Relaxed structures from a DFT study of these cases:
- an O vacancy with 2 Al in place of 2 Hf beside it near the interface of amorphous HfO2 on amorphous InGaZnO4
- an O vacancy near the interface of amorphous HfO2 on amorphous InGaZnO4

They can include metastable forms and reference structures, such as a clean host or a free molecule. Learned potentials proposed many of the starting structures, and made any amorphous part.

A periodic cell (Al2Ga20Hf38In20O159Zn20, charge +1, net moment 1 μB), relaxed in r2SCAN:
259
Lattice="11 0 0 0 11 0 0 0 26.3517" pbc="T T T"
O 7.972 1.135 0.055
O 6.066 8.494 0.103
O 4.35 5.821 0.319
In 1.697 9.433 0.269
O 5.208 0.198 0.481
O 3.434 8.393 0.61
Ga 0.829 4.369 0.719
O 10.341 5.619 0.752
Zn 5.167 2.121 1.022
In 9.653 2.095 0.97
O 0.182 7.975 1.17
O 7.2 5.507 1.538
O 7.691 9.864 1.51
Zn 6.898 7.529 1.605
In 4.855 9.671 1.824
In 9.686 9.461 1.946
O 0.739 10.337 1.939
In 1.906 1.125 1.985
O 0.654 2.837 1.961
O 1.796 5.411 1.999
In 3.603 6.694 2.038
Zn 7.257 0.667 2.084
Ga 9.007 5.57 2.124
O 3.63 2.311 2.306
O 6.566 2.506 2.37
O 8.682 7.46 2.385
O 9.195 3.745 2.591
Ga 0.672 6.843 2.585
Zn 6.186 4.33 2.722
O 9.188 0.989 2.799
O 5.262 7.828 2.787
O 3.245 10.603 2.848
Zn 3.022 3.985 3.021
O 2.055 7.888 3.147
O 4.595 5.137 3.338
O 5.864 10.94 3.408
O 10.418 5.964 3.631
Ga 1.753 9.697 3.608
Zn 4.297 1.109 3.793
Zn 8.13 2.523 3.804
In 0.017 3.853 3.793
O 10.124 9.243 4.016
O 1.186 0.612 4.181
O 1.896 4.005 4.599
O 7.423 5.859 4.588
In 8.884 7.547 4.608
In 10.129 0.304 4.675
In 5.491 6.902 4.695
Ga 6.665 10.248 4.915
O 6.992 8.479 5.028
O 10.107 2.645 5.216
O 6.879 3.026 5.181
O 3.44 6.491 5.23
O 8.106 0.396 5.382
O 2.246 9.468 5.401
O 3.687 2.026 5.499
In 3.415 4.455 5.919
Ga 7.118 4.653 5.953
Zn 5.473 1.993 6.149
In 2.006 0.556 6.16
Ga 2.819 7.907 6.173
O 5.574 10.961 6.226
O 5.411 5.196 6.49
O 9.656 7.484 6.599
O 10.958 10.656 6.58
O 4.573 8.266 6.819
Ga 10.573 3.111 6.943
Zn 0.11 8.742 6.996
Ga 7.877 0.964 7.124
O 8.228 4.819 7.419
O 10.945 4.817 7.515
O 1.605 7.502 7.483
Ga 4.676 9.971 7.493
O 0.937 1.925 7.555
Zn 5.313 6.729 7.749
O 6.534 2.078 7.778
O 9.24 2.142 7.844
Ga 9.558 6.086 7.778
O 2.976 10.629 7.834
O 2.917 4.34 7.984
O 8.482 10.613 8.207
Zn 1.521 5.739 8.321
In 10.453 0.422 8.538
O 7.016 7.122 8.637
Zn 2.07 2.691 8.863
In 7.83 3.442 8.99
O 0.362 9.503 9.024
O 5.731 10.238 8.967
In 7.485 9.046 9.094
Zn 5.652 1.21 9.385
O 3.996 2.389 9.366
O 4.342 6.174 9.386
Ga 2.208 9.805 9.371
Ga 4.282 4.268 9.514
O 9.97 6.748 9.517
O 3.671 8.755 9.815
O 6.138 4.329 10.051
O 1.79 5.809 10.309
O 7.262 1.909 10.373
O 9.24 4.091 10.407
Ga 10.641 8.332 10.365
O 2.075 0.254 10.471
In 6.204 6.461 10.513
O 10.133 0.967 10.59
Ga 3.049 7.167 10.626
O 8.971 9.36 10.623
O 1.232 2.861 10.671
Ga 4.886 9.715 10.975
O 1.466 8.305 11.117
O 6.412 8.585 11.059
O 5.127 0.519 11.203
Ga 9.633 5.768 11.187
In 8.257 0.412 11.336
In 3.388 1.661 11.314
O 3.548 3.979 11.399
Ga 1.614 4.431 11.524
Zn 0.641 0.193 11.669
In 10.198 2.791 11.758
Zn 6.795 3.175 11.821
O 7.871 6.127 11.755
O 4.383 6.63 11.974
O 10.15 7.449 12.096
O 10.852 4.799 12.393
In 8.257 8.527 12.482
O 4.053 9.247 12.577
Ga 4.156 5.003 12.822
O 10.956 9.789 12.803
O 8.298 2.226 12.867
Ga 0.861 8.189 12.908
O 5.778 4.16 13.126
O 0.304 1.597 13.164
O 7.926 10.571 13.165
O 3.12 1.021 13.285
Zn 5.242 8.008 13.355
O 1.915 3.985 13.479
Zn 7.26 5.822 13.537
O 1.547 6.643 13.619
O 7.037 7.698 13.878
Zn 3.352 10.214 14.03
Al 0.662 5.172 14.18
Zn 10.729 10.917 14.236
Hf 1.92 2.155 14.367
Hf 7.82 1.149 14.635
O 4.014 5.435 14.635
O 1.869 8.902 14.739
O 7.215 4.88 15.137
O 10.104 5.267 15.091
O 6.054 2.162 15.232
O 4.645 7.942 15.24
Hf 2.803 7.12 15.347
Hf 5.367 4.064 15.355
O 9.364 0.216 15.497
O 1.132 0.347 15.615
O 8.923 2.637 15.707
O 4.303 10.545 15.701
O 3.538 2.773 15.752
O 0.785 2.861 15.828
Al 8.73 4.369 15.791
O 6.588 10.795 15.839
O 1.464 5.591 15.95
Hf 5.736 9.014 16.573
Hf 4.917 1.202 16.692
Hf 10.486 1.524 16.72
Hf 1.207 9.62 16.784
O 7.502 8.104 16.878
O 10.66 8.072 16.936
Hf 10.703 6.003 17.052
O 2.568 8.031 17.122
O 5.692 4.441 17.293
O 8.719 5.282 17.323
Hf 2.091 3.462 17.41
O 0.109 4.123 17.726
O 10.594 10.604 17.756
O 5.174 7.533 17.933
O 6.209 1.643 18.088
Hf 6.774 6.278 18.111
Hf 9.022 8.845 18.076
O 2.431 10.395 18.132
O 3.707 2.275 18.205
O 5.149 10.16 18.28
O 1.21 1.921 18.375
O 9.435 1.964 18.358
O 2.52 4.998 18.649
O 8.034 10.479 18.598
Hf 3.606 8.642 18.96
Hf 5.39 3.341 19.173
O 10.647 6.139 19.162
O 8.178 7.302 19.186
Hf 10.042 3.707 19.358
Hf 2.687 0.888 19.61
Hf 9.773 0.376 19.66
O 5.899 5.424 19.662
O 1.752 7.922 19.661
Hf 6.459 0.361 19.776
O 10.048 9.086 19.884
Hf 1.5 5.876 20.101
O 6.967 2.628 20.231
O 8.625 4.775 20.232
O 4.699 1.34 20.336
O 0.682 0.197 20.519
O 3.14 10.039 20.521
O 4.334 7.698 20.602
O 0.524 4.122 20.697
O 9.911 2.182 20.76
O 4.332 3.87 20.788
Hf 9.325 6.645 20.819
O 8.21 0.258 20.959
Hf 0.827 9.176 21.018
O 2.393 2.07 21.303
O 6.096 9.953 21.39
Hf 4.707 5.813 21.524
O 0.174 7.092 21.634
Hf 7.682 3.698 21.79
O 2.578 5.964 21.808
Hf 0.541 2.306 21.912
O 8.086 7.843 21.852
O 6.545 5.303 22.23
Hf 4.267 9.303 22.208
Hf 4.243 2.407 22.302
Hf 7.988 9.798 22.372
O 2.158 8.725 22.535
O 10.167 9.627 22.522
O 8.979 5.451 22.648
O 4.143 0.314 22.81
O 6.29 2.544 22.893
O 5.13 7.461 23.021
O 8.909 2.847 23.195
O 4.181 4.356 23.173
Hf 1.595 6.957 23.294
O 0.696 0.857 23.449
O 0.556 3.467 23.534
Hf 7.294 6.776 23.503
O 8.58 0.131 24.002
O 7.257 8.821 24.066
O 3.302 2.186 24.28
Hf 9.763 4.457 24.308
O 4.037 9.359 24.444
Hf 10.476 10.442 24.362
Hf 7.482 1.991 24.505
O 0.166 6.073 24.486
O 6.186 0.385 24.585
O 3.001 6.412 24.58
O 5.96 5.974 24.849
Hf 4.19 0.316 24.862
O 0.674 8.702 24.887
Hf 1.26 2.087 25.028
O 8.63 6.423 25.038
Hf 3.949 4.412 25.134
Hf 4.617 7.506 25.24
O 8.18 3.727 25.402
O 5.484 3.205 25.802
Hf 10.245 7.321 25.788
Hf 7.335 10.066 25.779
O 10.874 0.769 25.928
O 10.712 3.316 25.897
O 9.328 9.248 25.852
O 2.232 3.75 26.02
O 2.444 0.473 26.15
Zn 6.769 4.795 26.162

A periodic cell (Al2Ga20Hf38In20O159Zn20), relaxed in r2SCAN:
259
Lattice="11 0 0 0 11 0 0 0 26.3517" pbc="T T T"
O 7.966 1.073 0.069
O 6.01 8.504 0.069
O 4.267 5.874 0.332
In 1.641 9.432 0.253
O 5.163 0.221 0.501
O 3.384 8.418 0.635
O 10.328 5.578 0.748
Ga 0.832 4.337 0.757
Zn 5.132 2.131 1.049
In 9.624 2.078 0.976
O 0.148 7.966 1.175
O 7.173 5.489 1.523
O 7.642 9.81 1.517
Zn 6.887 7.52 1.552
In 4.832 9.667 1.823
In 9.657 9.461 1.941
O 0.723 10.329 1.947
In 1.895 1.11 2.009
O 0.645 2.819 2.002
O 1.772 5.401 2.024
Zn 7.229 0.641 2.059
Ga 8.977 5.55 2.118
In 3.562 6.708 2.075
O 3.611 2.301 2.34
O 6.558 2.492 2.373
O 8.664 7.438 2.374
O 9.176 3.724 2.59
Ga 0.633 6.831 2.584
Zn 6.151 4.318 2.681
O 9.161 0.956 2.796
O 5.251 7.817 2.777
O 3.23 10.589 2.879
Zn 2.986 3.975 3.042
O 2.016 7.869 3.162
O 4.574 5.12 3.327
O 5.856 10.931 3.381
O 10.387 5.947 3.632
Ga 1.725 9.68 3.614
Zn 4.287 1.088 3.824
Zn 8.096 2.506 3.787
In 10.986 3.841 3.812
O 10.104 9.232 4.005
O 1.166 0.594 4.197
O 1.859 4.007 4.617
O 7.423 5.843 4.577
In 8.87 7.536 4.599
In 10.105 0.283 4.685
In 5.482 6.876 4.685
Ga 6.624 10.223 4.899
O 6.973 8.459 5.026
O 10.095 2.61 5.228
O 6.884 3.002 5.191
O 3.426 6.454 5.219
O 8.075 0.344 5.395
O 2.203 9.432 5.404
O 3.684 2.072 5.503
In 3.43 4.401 5.903
Ga 7.129 4.637 5.944
O 5.428 10.941 6.108
In 1.979 0.521 6.17
Zn 5.473 1.966 6.156
Ga 2.804 7.872 6.162
O 5.421 5.184 6.472
O 9.657 7.479 6.586
O 10.932 10.635 6.592
O 4.564 8.239 6.785
Ga 10.577 3.09 6.95
Zn 0.107 8.729 7.045
Ga 7.909 0.927 7.131
O 8.222 4.811 7.421
O 10.922 4.809 7.49
O 1.609 7.48 7.496
Ga 4.652 9.949 7.455
O 0.936 1.901 7.564
Zn 5.369 6.736 7.714
O 6.551 2.014 7.761
O 9.241 2.126 7.846
Ga 9.545 6.095 7.774
O 2.944 10.571 7.816
O 2.927 4.265 7.962
O 8.499 10.594 8.237
Zn 1.519 5.675 8.252
In 10.449 0.415 8.563
O 7.028 7.122 8.65
Zn 2.118 2.576 8.89
O 5.769 10.235 8.857
In 7.793 3.391 8.971
In 7.471 9.04 9.124
O 0.353 9.533 9.079
O 4.062 2.278 9.278
O 4.358 6.143 9.305
Zn 5.681 1.115 9.392
Ga 4.323 4.197 9.41
Ga 2.206 9.787 9.397
O 10.011 6.811 9.498
O 3.715 8.749 9.791
O 6.151 4.315 9.986
O 1.778 5.774 10.214
O 2.217 0.305 10.435
O 7.194 1.914 10.423
O 9.191 4.079 10.363
In 6.165 6.411 10.527
Ga 3.077 7.079 10.455
Ga 10.691 8.372 10.512
O 10.099 1.023 10.594
O 1.155 2.875 10.625
O 8.971 9.327 10.658
Ga 9.482 5.793 11.012
O 1.554 8.267 10.987
O 6.277 8.575 11.092
Ga 4.752 9.636 11.094
O 3.639 3.931 11.19
O 5.165 0.385 11.281
In 3.55 1.692 11.331
In 8.246 0.437 11.376
Ga 1.644 4.426 11.433
Zn 0.736 0.499 11.577
O 7.854 6.294 11.657
In 10.137 2.876 11.793
Zn 6.797 3.255 11.905
O 4.299 6.586 11.927
O 10.129 7.432 12.205
O 10.827 4.947 12.282
In 8.111 8.428 12.383
O 0.402 9.914 12.644
O 3.696 9.197 12.679
Ga 4.04 4.925 12.809
Ga 1.786 8.703 12.837
O 8.311 2.27 12.86
O 0.389 1.788 13.132
O 2.288 4.157 13.22
O 5.681 4.151 13.184
O 7.947 10.531 13.155
O 3.182 1.138 13.331
Al 10.908 6.362 13.428
Zn 5.133 7.736 13.398
O 1.563 6.962 13.61
O 6.959 7.787 13.874
Zn 10.968 10.931 14.131
Hf 2.011 2.466 14.261
Zn 3.534 10.418 14.253
Hf 7.853 1.098 14.645
O 4.11 5.736 14.6
O 1.996 9.086 14.843
O 9.976 6.272 14.968
O 6.198 2.51 15.242
Zn 8.089 7.019 15.167
O 4.627 8.289 15.208
O 9.561 0.283 15.312
Hf 5.527 4.441 15.332
Hf 2.847 7.229 15.378
O 1.153 0.444 15.672
O 3.522 2.956 15.697
O 0.823 2.957 15.752
O 6.596 0.085 15.852
O 6.903 5.719 15.939
O 8.734 2.469 15.965
O 4.112 10.801 16.017
O 1.667 5.735 16.234
Hf 4.964 1.503 16.522
O 7.697 8.562 16.456
Hf 5.754 9.309 16.542
Hf 10.574 1.594 16.648
Hf 10.877 6.051 16.847
Hf 1.292 9.724 16.793
O 10.793 8.164 16.95
O 2.692 8.15 17.159
Hf 2.103 3.531 17.38
O 5.316 4.349 17.361
Al 7.888 2.759 17.484
O 10.92 4.149 17.584
O 5.327 7.675 17.847
O 10.566 10.693 17.753
Hf 9.079 9.01 17.854
O 6.402 1.878 17.999
Hf 6.623 6.091 18.025
O 8.101 4.394 18.092
O 3.71 2.258 18.175
O 1.184 1.984 18.324
O 9.313 2.021 18.337
O 2.389 10.407 18.27
O 5.228 10.197 18.447
O 8.026 10.547 18.604
O 2.486 4.934 18.747
O 8.227 7.289 18.724
O 10.656 6.132 19.012
Hf 3.655 8.696 18.97
Hf 5.293 3.4 19.27
Hf 9.894 3.92 19.338
Hf 2.684 0.949 19.583
Hf 9.724 0.45 19.663
O 5.714 5.455 19.664
O 1.774 7.946 19.658
Hf 6.399 0.26 19.826
O 9.988 9.022 19.835
Hf 1.442 5.892 20.116
O 4.744 1.407 20.315
O 6.973 2.851 20.276
O 0.61 0.232 20.504
Hf 9.322 7.025 20.494
O 8.784 5.061 20.581
O 4.319 7.742 20.625
O 3.117 10.092 20.571
O 9.875 2.273 20.675
O 0.495 4.162 20.693
O 4.213 3.895 20.864
O 8.192 0.271 20.978
Hf 0.866 9.209 20.97
O 2.371 2.05 21.322
O 6.076 9.955 21.388
Hf 4.611 5.855 21.548
O 0.109 7.144 21.555
O 2.497 6.018 21.843
O 8.028 7.809 21.807
Hf 0.5 2.352 21.858
Hf 7.661 3.83 21.889
O 6.424 5.374 22.216
Hf 4.206 9.332 22.247
Hf 4.221 2.442 22.359
Hf 8.004 9.775 22.37
O 2.102 8.761 22.533
O 10.133 9.617 22.49
O 4.176 0.336 22.826
O 6.27 2.604 22.972
O 8.678 5.364 23.105
O 5.047 7.509 23.076
O 8.935 2.779 23.193
O 4.102 4.372 23.223
Hf 1.482 7.002 23.317
O 0.666 0.867 23.429
O 0.563 3.454 23.537
Hf 7.225 6.774 23.565
O 8.578 0.119 23.993
O 7.264 8.843 24.042
O 3.296 2.166 24.305
Hf 9.807 4.318 24.348
Hf 10.474 10.439 24.34
O 0.008 6.087 24.439
Hf 7.499 1.944 24.501
O 3.941 9.388 24.473
O 6.186 0.362 24.604
O 2.882 6.463 24.598
Hf 4.189 0.324 24.897
O 5.852 5.933 24.851
O 0.634 8.679 24.861
Hf 1.271 2.048 25.029
Hf 3.944 4.437 25.183
O 8.401 6.649 25.315
Hf 4.522 7.519 25.258
O 8.226 3.621 25.496
Hf 10.156 7.304 25.817
Hf 7.343 10.036 25.78
O 10.877 0.73 25.918
O 5.452 3.239 25.86
O 10.752 3.248 25.947
O 9.345 9.306 25.884
O 2.228 3.737 26.041
Zn 6.833 4.809 26.107
O 2.426 0.475 26.167

A periodic cell (Al2Ga20Hf38In20O159Zn20), relaxed in r2SCAN:
259
Lattice="11 0 0 0 11 0 0 0 26.3517" pbc="T T T"
O 7.958 1.163 0.081
O 6.046 8.522 0.115
O 4.359 5.836 0.326
In 1.683 9.452 0.265
O 5.204 0.219 0.502
O 3.413 8.41 0.617
Ga 0.799 4.384 0.719
O 10.322 5.636 0.768
Zn 5.148 2.142 1.017
In 9.646 2.098 0.974
O 0.171 7.982 1.181
O 7.178 5.516 1.526
O 7.677 9.872 1.521
Zn 6.872 7.534 1.596
In 4.827 9.674 1.819
In 9.665 9.453 1.942
O 0.713 10.343 1.945
In 1.882 1.126 1.964
O 0.629 2.843 1.968
O 1.778 5.426 1.992
In 3.576 6.706 2.024
Zn 7.227 0.676 2.079
Ga 8.978 5.57 2.121
O 3.602 2.309 2.29
O 6.508 2.504 2.415
O 8.656 7.458 2.382
O 9.161 3.746 2.59
Ga 0.645 6.843 2.592
Zn 6.157 4.348 2.687
O 9.141 1.002 2.831
O 5.234 7.821 2.79
O 3.215 10.61 2.862
Zn 2.961 3.986 2.958
O 2.029 7.891 3.152
O 4.556 5.108 3.342
O 5.842 10.923 3.409
O 10.395 5.959 3.638
Ga 1.716 9.699 3.603
Zn 4.29 1.123 3.774
Zn 8.085 2.535 3.804
In 10.967 3.835 3.807
O 10.09 9.219 4.021
O 1.125 0.601 4.192
O 7.412 5.8 4.531
O 1.859 3.967 4.559
In 8.848 7.512 4.598
In 10.061 0.283 4.684
In 5.451 6.854 4.683
Ga 6.612 10.182 4.905
O 6.944 8.414 5.028
O 10.036 2.615 5.214
O 6.861 2.966 5.231
O 3.378 6.461 5.19
O 2.167 9.447 5.41
O 8.065 0.26 5.455
O 3.672 2.031 5.481
In 3.431 4.404 5.816
Ga 7.097 4.628 5.921
In 1.931 0.543 6.144
Ga 2.766 7.868 6.14
Zn 5.444 1.934 6.169
O 5.512 10.902 6.207
O 5.4 5.241 6.418
O 9.604 7.421 6.603
O 10.859 10.613 6.599
O 4.503 8.225 6.815
Zn 0.052 8.702 6.914
Ga 10.458 3.044 6.959
Ga 7.779 0.793 7.19
O 8.193 4.766 7.393
O 1.522 7.448 7.42
O 0.834 1.857 7.549
O 10.883 4.758 7.472
Ga 4.628 9.924 7.481
O 6.465 1.934 7.816
O 9.14 2.038 7.845
Ga 9.508 6.022 7.775
Zn 5.315 6.716 7.766
O 2.927 10.64 7.806
O 2.891 4.228 7.871
Zn 1.507 5.645 8.164
O 8.364 10.519 8.388
In 10.325 0.356 8.574
Zn 2.042 2.574 8.802
O 6.943 7.119 8.768
In 7.705 3.371 8.951
O 0.299 9.46 9.007
O 5.614 10.169 8.989
O 3.91 2.225 9.298
Ga 4.209 4.188 9.346
O 4.182 6.171 9.295
Ga 2.114 9.86 9.292
Zn 5.542 1.112 9.435
In 7.343 9.01 9.406
O 9.85 6.662 9.58
O 6.019 4.4 9.652
O 3.438 8.707 9.819
O 1.631 5.736 10.142
O 9.272 3.928 10.24
Ga 10.61 8.245 10.285
O 6.972 2.075 10.498
Ga 2.913 7.031 10.494
O 2.022 0.136 10.594
O 1.162 2.75 10.588
In 6 6.365 10.554
O 9.932 0.827 10.66
O 8.991 9.051 10.81
O 3.54 3.966 11.133
Ga 9.379 5.585 11.091
Ga 4.553 9.609 11.055
O 1.231 8.092 11.183
O 6.043 8.477 11.179
O 5.027 0.347 11.286
In 3.359 1.66 11.337
Ga 1.616 4.348 11.347
In 7.964 0.651 11.497
Zn 0.49 0.13 11.685
In 10.2 2.715 11.725
O 7.567 5.462 11.715
Zn 6.887 3.487 12.001
O 4.17 6.565 11.955
O 10.845 4.745 12.21
O 3.494 9.153 12.646
O 9.669 6.879 12.675
Ga 3.901 4.923 12.84
O 8.332 2.345 12.882
In 8.778 8.83 12.909
O 10.932 9.655 12.942
Ga 1.556 8.556 12.985
O 0.417 1.617 13.118
O 5.44 3.975 13.148
O 2.202 4.065 13.198
O 3.182 1.078 13.349
Zn 5.222 7.978 13.265
O 7.993 10.722 13.277
Zn 7.684 6.169 13.542
Al 10.916 5.927 13.58
O 1.43 6.809 13.736
O 7.121 7.935 13.728
Zn 3.484 10.334 14.249
Zn 10.947 0.018 14.295
Hf 2.043 2.394 14.313
O 4.061 5.638 14.662
Hf 7.89 1.206 14.826
O 1.931 9.016 14.838
O 7.316 4.942 14.904
O 10.126 5.453 15.082
O 4.671 8.199 15.131
O 6.158 2.335 15.228
Hf 5.434 4.227 15.262
Hf 2.829 7.153 15.436
O 9.538 0.331 15.523
O 1.23 0.454 15.698
O 3.608 2.966 15.69
O 9.003 2.756 15.767
O 0.897 2.959 15.786
Al 8.752 4.481 15.783
O 6.684 10.969 15.918
O 4.122 10.691 15.994
O 1.677 5.746 16.373
Hf 5.008 1.346 16.592
Hf 5.758 9.219 16.556
Hf 10.619 1.665 16.771
Hf 1.284 9.742 16.846
O 7.532 8.244 16.852
O 10.723 8.156 16.945
Hf 10.789 6.089 17.052
O 5.812 4.56 17.247
O 2.688 8.196 17.157
O 8.708 5.411 17.281
Hf 2.153 3.627 17.397
O 0.078 4.136 17.674
O 10.652 10.693 17.815
O 5.199 7.617 17.854
O 6.214 1.703 18.114
Hf 6.788 6.382 18.081
Hf 9.061 8.933 18.057
O 3.757 2.398 18.164
O 2.43 10.457 18.277
O 1.273 2.031 18.364
O 9.478 2.035 18.388
O 5.244 10.152 18.437
O 8.087 10.553 18.632
O 2.61 4.986 18.81
Hf 3.669 8.725 18.974
Hf 5.43 3.436 19.137
O 10.69 6.159 19.156
O 8.217 7.394 19.166
Hf 10.069 3.79 19.368
Hf 2.728 0.999 19.604
O 5.909 5.521 19.644
Hf 9.773 0.454 19.677
O 1.796 7.964 19.684
Hf 6.453 0.397 19.759
O 10.097 9.11 19.9
Hf 1.53 5.934 20.143
O 6.989 2.72 20.223
O 8.649 4.867 20.239
O 4.709 1.395 20.346
O 0.675 0.301 20.57
O 4.373 7.758 20.618
O 3.127 10.103 20.59
O 0.539 4.17 20.725
O 9.887 2.272 20.789
O 4.409 3.918 20.802
Hf 9.348 6.743 20.792
O 8.209 0.311 20.988
Hf 0.887 9.254 21
O 2.414 2.147 21.324
O 6.101 10.004 21.438
Hf 4.733 5.865 21.508
O 0.195 7.14 21.648
Hf 7.714 3.747 21.778
O 2.61 6.02 21.844
Hf 0.547 2.338 21.904
O 8.085 7.891 21.856
O 6.559 5.346 22.229
Hf 4.273 9.359 22.218
Hf 4.265 2.461 22.299
Hf 7.988 9.848 22.378
O 10.166 9.67 22.54
O 2.158 8.774 22.569
O 8.991 5.502 22.666
O 4.153 0.371 22.834
O 6.314 2.587 22.902
O 5.135 7.5 23.041
O 8.921 2.88 23.206
O 4.189 4.39 23.185
Hf 1.591 7.008 23.302
O 0.698 0.886 23.465
O 0.558 3.49 23.548
Hf 7.306 6.811 23.499
O 8.582 0.169 24.029
O 7.269 8.854 24.086
O 3.3 2.233 24.309
Hf 9.763 4.486 24.302
Hf 10.479 10.47 24.36
Hf 7.49 2.024 24.5
O 0.169 6.099 24.504
O 4.041 9.4 24.464
O 6.188 0.421 24.605
O 2.991 6.443 24.604
O 5.967 6.012 24.848
Hf 4.192 0.359 24.87
O 0.666 8.724 24.895
Hf 1.253 2.121 25.029
Hf 3.931 4.433 25.134
O 8.622 6.452 25.057
Hf 4.616 7.531 25.223
O 8.179 3.753 25.408
O 5.472 3.236 25.816
Hf 10.236 7.34 25.794
Hf 7.331 10.091 25.785
O 10.697 3.336 25.904
O 9.33 9.277 25.877
O 10.878 0.795 25.952
O 2.219 3.777 26.043
Zn 6.76 4.819 26.139
O 2.44 0.487 26.165
